Computed values

Task: estimate the HSEsol result for a sheet of Si5C3.
Answer: electron affinity 3.18 eV

Q: What does PBE+D3 give for a (11-20)-oriented Al<sub>2</sub>AsSb surface (P3m1) (10.4 Å slab)?
A: The electron affinity is 4.00 eV.